With DFT (r2SCAN), we obtain for monoclinic Li2ZnSnO4 [Pc, No. 7] an avg. Bader vol. (Li) of 3.0 Å3, an avg. Bader vol. (Zn) of 10.8 Å3, an avg. Bader vol. (Sn) of 13.0 Å3 and an avg. Bader vol. (O) of 16.1 Å3.
With DFT (r2SCAN), we obtain for monoclinic Ag3IrF8 [C2, No. 5] an avg. Bader vol. (Ag) of 18.7 Å3, an avg. Bader vol. (Ir) of 12.1 Å3 and an avg. Bader vol. (F) of 13.4 Å3.
Calculations on monoclinic SrCmI4 [C2/c, No. 15] with r²SCAN+rVV10 yield an avg. Bader vol. (Sr) of 20.6 Å3, a mean Bader volume per curium atom of 22.6 Å3 and an avg. Bader vol. (I) of 45.0 Å3.
With r²SCAN+rVV10, we obtain for monoclinic LaYNBr3 [C2/m, No. 12] an avg. Bader vol. (La) of 20.9 Å3, an avg. Bader vol. (Y) of 14.8 Å3, an avg. Bader vol. (N) of 18.3 Å3 and an avg. Bader vol. (Br) of 36.3 Å3.
Calculations on orthorhombic Ta2NbAu [Cmmm, No. 65] with DFT (r2SCAN) yield an avg. Bader vol. (Ta) of 17.3 Å3, an avg. Bader vol. (Nb) of 16.5 Å3 and an avg. Bader vol. (Au) of 19.8 Å3.
Calculations on tetragonal Hf2CrRh [P4/mmm, No. 123] with DFT (r2SCAN) yield an avg. Bader vol. (Hf) of 14.6 Å3, an avg. Bader vol. (Cr) of 17.1 Å3 and an avg. Bader vol. (Rh) of 21.3 Å3.
Calculations on Ti5Nb3 [Pmm2] with DFT (r2SCAN) yield an avg. Bader vol. (Ti) of 15.1 Å3 and an avg. Bader vol. (Nb) of 22.0 Å3.
Calculations on orthorhombic Mn3Pd4Cu [Fmmm, No. 69] with DFT (r2SCAN) yield an avg. Bader vol. (Mn) of 11.2 Å3, an avg. Bader vol. (Pd) of 17.4 Å3 and an avg. Bader vol. (Cu) of 12.0 Å3.
With DFT (r2SCAN), we obtain for tetragonal TiRhPtZn [I-4m2, No. 119] an avg. Bader vol. (Ti) of 9.0 Å3, an avg. Bader vol. (Rh) of 17.1 Å3, an avg. Bader vol. (Pt) of 19.9 Å3 and an avg. Bader vol. (Zn) of 11.1 Å3.
Calculations on triclinic C10H8F3NO [P-1, No. 2] with r²SCAN+rVV10 yield an avg. Bader vol. (C) of 8.8 Å3, an avg. Bader vol. (H) of 6.2 Å3, an avg. Bader vol. (O) of 17.6 Å3, an avg. Bader vol. (N) of 11.2 Å3 and an avg. Bader vol. (F) of 14.9 Å3.
Calculations on ScZrMnCo3 [R3m] with DFT (r2SCAN) yield an avg. Bader vol. (Sc) of 10.7 Å3, an avg. Bader vol. (Zr) of 14.6 Å3, an avg. Bader vol. (Mn) of 14.1 Å3 and an avg. Bader vol. (Co) of 15.4 Å3.
With DFT (r2SCAN), we obtain for La3PdAg2 [Cmmm] an avg. Bader vol. (La) of 24.0 Å3, an avg. Bader vol. (Pd) of 29.1 Å3 and an avg. Bader vol. (Ag) of 29.1 Å3.
With DFT (r2SCAN), we obtain for orthorhombic WRh2 [Pnma, No. 62] an avg. Bader vol. (W) of 13.4 Å3 and an avg. Bader vol. (Rh) of 14.7 Å3.
With r²SCAN+rVV10, we obtain for triclinic C5H9BrI5N5O [P-1, No. 2] an avg. Bader vol. (C) of 7.4 Å3, an avg. Bader vol. (H) of 3.2 Å3, an avg. Bader vol. (O) of 18.4 Å3, an avg. Bader vol. (N) of 15.2 Å3, an avg. Bader vol. (I) of 46.3 Å3 and an avg. Bader vol. (Br) of 43.3 Å3.
With DFT (r2SCAN), we obtain for tetragonal Pd2AuAl2 [P4/mbm, No. 127] an avg. Bader vol. (Pd) of 21.3 Å3, an avg. Bader vol. (Au) of 20.4 Å3 and an avg. Bader vol. (Al) of 6.6 Å3.
With DFT (r2SCAN), we obtain for Zr4TiFe5 [P4/mmm] an avg. Bader vol. (Zr) of 14.7 Å3, an avg. Bader vol. (Ti) of 11.1 Å3 and an avg. Bader vol. (Fe) of 18.3 Å3.
With DFT (r2SCAN), we obtain for tetragonal MgRh4Zn2In [P4/mmm, No. 123] an avg. Bader vol. (Mg) of 5.0 Å3, an avg. Bader vol. (Rh) of 18.4 Å3, an avg. Bader vol. (Zn) of 11.4 Å3 and an avg. Bader vol. (In) of 13.8 Å3.
Calculations on monoclinic C3HClS3 [P2_1/c, No. 14] with r²SCAN+rVV10 yield an avg. Bader vol. (C) of 10.7 Å3, an avg. Bader vol. (H) of 5.5 Å3, an avg. Bader vol. (S) of 24.9 Å3 and an avg. Bader vol. (Cl) of 28.6 Å3.
Calculations on tetragonal Ti3Sb [I4/mcm, No. 140] with DFT (r2SCAN) yield an avg. Bader vol. (Ti) of 14.6 Å3 and an avg. Bader vol. (Sb) of 29.0 Å3.
With DFT (r2SCAN), we obtain for Sr2Pt2Ga3Sn [Cm] an avg. Bader vol. (Sr) of 19.5 Å3, an avg. Bader vol. (Pt) of 26.5 Å3, an avg. Bader vol. (Ga) of 20.3 Å3 and an avg. Bader vol. (Sn) of 26.8 Å3.
Calculations on monoclinic Sr2UNpO6 [P2_1/c, No. 14] with r²SCAN+U yield an avg. Bader vol. (Sr) of 17.2 Å3, an avg. Bader vol. (U) of 17.0 Å3, an avg. Bader vol. (Np) of 16.5 Å3 and an avg. Bader vol. (O) of 15.4 Å3.
Calculations on triclinic Bi6HgO4(AsO4)4 [P-1, No. 2] with DFT (r2SCAN) yield an avg. Bader vol. (Bi) of 18.7 Å3, an avg. Bader vol. (Hg) of 18.1 Å3, an avg. Bader vol. (As) of 7.7 Å3 and an avg. Bader vol. (O) of 14.4 Å3.
Calculations on orthorhombic Ni6RuGa [Fmmm, No. 69] with DFT (r2SCAN) yield an avg. Bader vol. (Ni) of 10.8 Å3, an avg. Bader vol. (Ru) of 14.6 Å3 and an avg. Bader vol. (Ga) of 11.0 Å3.
With r²SCAN+rVV10, we obtain for cubic Fr2ReCl6 [Fm-3m, No. 225] an avg. Bader vol. (Fr) of 39.2 Å3, an avg. Bader vol. (Re) of 13.3 Å3 and an avg. Bader vol. (Cl) of 30.2 Å3.